Simulation summary

According to PBEsol at r2SCAN's lattice, a pair made of copper incorporated on the zinc sublattice and silicon incorporated on the zinc sublattice in wurtzite ZnO (q = +2, point group C1) has a mean Si–O distance (defect Si to 4 O neighbours) of 1.673 angstrom.